Computed values

Compound, Space group, System, Theory, Remark, Result
amorphous In-Ga-Zn-O (In:Ga:Zn = 1:1:2), -, "Zn atom (with a share of the trapped electrons; neighbours O at 1.91, 1.95 and 2.02 Å; nearest metal In at 2.60 Å; 2.06 Å from the defect) at an O vacancy holding one H (charge -1; as H on metal; the missing O was bonded to 2 Ga and 1 Zn; nearest metals In at 1.8 Å, Zn at 2.1 Å, Ga at 2.7 Å, In at 3.0 Å and Ga at 3.1 Å)", r2SCAN, "a learned potential made the glass; it may ionize in a larger cell; metals trap two of the electrons, and in HSE06 such forms are almost never as stable as charge +1", Δns in the atomic sphere relative to the same atom without the defect 0.05
clean β-Si3N4(10-10) surface, -, surface Si atom (bonded to 4 N; 0.7 Å below the surface's top heavy atom; one of 12 alike), HSE06 ΔSCF on r²SCAN+rVV10 geometries, "its lab check passed, but had no case like this", "Si 2p3/2 BE (vs. E_vac, one-point calibration to experiment) 106.97 eV; Si 2p3/2 CLS relative to the substrate component -0.47 eV"
monoclinic InGaZnO4, "P2/m, #10", "Si-for-Ga substitution neighboring a vacant In site, Ga and Zn arranged in rows, -2 charge state, 6-fold oxygen-coordinated In site, bond lengths 2.15 to 2.21 Å", r2SCAN, -, "Q_O (Bader, single atom at r = 3.3 Å from the defect centre) -1.28 e; Q_In (Bader, single atom at r = 3.6 Å from the defect centre) 1.93 e; Q_O (Bader, single atom at r = 4.1 Å from the defect centre) -1.28 e; Q_In (Bader, single atom at r = 4.2 Å from the defect centre) 1.94 e; Q_O (Bader, single atom at r = 4.3 Å from the defect centre) -1.30 e; Q_In (Bader, single atom at r = 4.3 Å from the defect centre) 1.93 e"
zincblende GaAs, -, "Mg diffusing interstitially, path: the lowest for long-range travel, charge +2", PBEsol, -, Em 0.78 eV
Y3Al5O12 garnet, -, "P-for-Al substitution, 24d site, 4-fold O coordination, mean distance 1.77 Å", r²SCAN with HSE06 band edges, a further charge may be stable, most positive thermodynamically stable charge state 2 e; lowest charge state that is stable 0.00 e
cubic ZnTe, -, Ge-for-Zn substitution, HSE06, -, "nearest-neighbour Ge–Zn distance, charge state -2 2.42 Å; Ge off-site displacement, q = -2 0.92 Å"
the reaction AlI3* + CuCl* → AlClI3* + Cu* on Al-terminated θ-CuAl2(001), -, -, harmonic transition-state theory on r²SCAN+rVV10//rev-vdW-DF2, the same calculation in rev-vdW-DF2 missed its lab check on barriers; further bonds break past the saddle, "log10 of the site-normalized forward rate constant in s⁻¹ at unit coverages, 200 °C 12.2; log10 of the site-normalized forward rate constant in s⁻¹ at unit coverages, 300 °C 12.4; log10 of the site-normalized forward rate constant in s⁻¹ at unit coverages, 400 °C 12.5"
SiCl adsorbed on Si-terminated HfSi(210) (axes b < c < a), -, -, r²SCAN+rVV10//rev-vdW-DF2, "the same calculation in rev-vdW-DF2 missed its lab check; some starts fell apart, so it may be short-lived", "formation energy taking SiH4(g), HCl(g) and H2(g) as reference states -1.24 eV"
missing O atom near the interface of amorphous HfO2 with amorphous InGaZn4O7, -, "2.9 Å into the amorphous InGaZn4O7 from interface 2, total charge 0, reaction: the O vacancy + H2 → 2 H on its cations", r²SCAN + harmonic transition-state theory, one path at one site in one model; the reactants have a lower arrangement; only H's modes are counted; no tunnelling; not checked against measurements, forward H/D kinetic isotope effect at 125 °C 3.8; forward H/D kinetic isotope effect at 400 °C 2.6
gaseous SiMe(OSiH3)⁺, -, "doublet, cation of: methyl(siloxo)silicon", ωB97X-D3(BJ), -, Si(center)–C(ligand) distance 1.859 Å; Si(center)–O(ligand) distance 1.558 Å; C-Si-O angle (at the central atom) 117 degrees
an O vacancy near the interface of HfO2/SiO2 on Si(001), -, "0.1 Å into the amorphous HfO2 from interface 2, the first interface of SiO2 with HfO2, at a site bonded to 2 Hf + 1 Si", HSE06, one site in one model; the defect moves or rebonds away from this site; this method missed its lab check, "isotropic HFCC (177Hf) of the atom with the largest spin population, charge state +1 377.1 MHz"
missing O atom near the interface of amorphous Al2O3 with amorphous In3GaZn2O8, -, "2.2 Å into the amorphous Al2O3 from interface 1, total charge +1, reaction: H in the O vacancy → the vacancy + H on a nearby anion", r2SCAN, "one path at one site in one model; an end point may not be fully relaxed; more than one step, with one saddle converged; the path dips below its start; the reactants have a lower arrangement; not checked against measurements", "Ea,fwd 2.49 eV"
isolated slab with 4 metal-atom layers built from bulk P42/nmc ZrO2 in the (100) orientation, -, "hkl relative to a 3.6 Å × 3.6 Å × 5.2 Å cell, unpassivated", r²SCAN+rVV10, "not checked against measurements; the film left that phase as it relaxed, and what it became depends on the search; the k-mesh can miss a band edge", ionisation energy I (mean of top and bottom faces) 6.13 eV; electron affinity averaged over both surfaces 2.14 eV; calculated bandgap energy (counting any surface states) 3.99 eV
gas-phase ion-pair dissociation e⁻ + CrH2 → CrH⁺ + H⁻ + e⁻, -, -, PBE0-D3(BJ)//ωB97X-D3(BJ), not checked against measurements, 0 K thermochemical threshold energy 9.12 eV
amorphous In-Ga mixed oxide with a molar In-to-Ga ratio of 1:2, -, "O atom (bonded to 2 In and 2 Ga at 1.95 to 2.28 Å), pristine, quenched model 2", HSE06 on r²SCAN geometries, such values missed their lab check; a learned potential made the glass, nuclear quadrupole coupling constant C_Q of ¹⁷O -1.55 MHz
aqueous cleavage of the Si-N bond of SiCl(OH)2-NHSiH3 (a cluster model of nitride with leftover Cl) by acid hydrolysis with H3O⁺, -, "microsolvated by 3 extra waters, 1 mol/L etchant, associative route", PBE0-D3(BJ)/SMD//B3LYP-D4, this method missed its lab check, Gibbs free energy change from the separated reactants to the product complex at 25 °C -26.5 kJ mol⁻¹
hexagonal La2O3, "P-3m1, #164", "F-for-O substitution, at the 1a Wyckoff position with 6 La + 6 O neighbours, average distance 2.94 Å", HSE06, -, "nearest-neighbour F–La distance, charge state +1 2.82 Å; F off-site displacement, q = +1 0.00 Å; nearest-neighbour F–La distance, charge state 0 2.80 Å; F off-site displacement, q = 0 0.01 Å"
gaseous SiMe2(StBu), -, name: (tert-butanethiolato)dimethylsilicon, ωB97M-V//ωB97X-D3(BJ), not checked against measurements, AIE 5.73 eV
"Ni(CO)4(a) → Ni(CO)3(a) + CO(a), NiAl(110), Al/Ni termination", -, -, r²SCAN+rVV10//rev-vdW-DF2, this method puts whole depositions too far uphill, ΔrE for separately adsorbed species -1.77 eV
"Zr(NMe2)4 adsorbed on fluorinated monoclinic HfO2(001), with 7.6 bridging F per nm²", -, "molecular adsorbate, areal density 0.95 nm⁻²", HSE06-D3//r²SCAN+rVV10, "not checked against measurements; one of several forms of this termination; the surface is metastable, as it has a lower form", E_ads (negative for stable adsorption) -3.58 eV
wurtzite AlN, "P6_3mc, #186", "C-for-N substitution neighboring a vacant N site, charge -1, spin 1/2, about Cs symmetry, nucleus: Al with 3 N at 1.90 to 1.95 Å, with the most spin, mean of 2 alike", r²SCAN on HSE06 geometries, the isotropic part lacks core polarization, ²⁷Al isotropic hyperfine coupling constant 166 MHz; axial part b of the aluminum-27 hyperfine interaction (A∥ = A_iso + 2b) 16.1 MHz
"amorphous Si30B8O72 (borosilicate glass, 4 B : 15 Si)", -, "reaction B-O + HF → B-F + H-O of one molecule with one B-O bond, lowest identified by screening such bonds", rev-vdW-DF2 on r²SCAN+rVV10 geometries, the same calculation in r2SCAN+rVV10 missed its lab check on reaction energies; the glass is a bond-switching model, reaction energy relative to the gas-phase molecule and the pristine glass (negative = exothermic) -0.93 eV
gaseous ReF, -, name: rhenium monofluoride, ωB97M-V//ωB97X-D3(BJ), "not checked against measurements; includes a large, rough spin-orbit shift; a ground state's spin is unsure", vertical ionization potential 8.45 eV; AIE 8.43 eV; electron affinity at the fixed neutral geometry 0.88 eV; adiabatic electron affinity (EA_a) 1.16 eV
"bare WC(0001), ending in W", -, "bis(ethylcyclopentadienyl)ruthenium adsorbed on a full inhibitor layer of aniline (bound by aniline → C6H6N* + ½ H2; 3.4 per nm²), 0.88 nm² surface unit cell", r²SCAN+rVV10, crowded by its periodic images, minimum H(molecule)–C(inhibitor) distance 2.45 Å; height of the precursor Ru atom above the topmost heavy atom of the undisturbed layer 2.0 Å; sum of the Bader net atomic charges over the adsorbed molecule -0.03 e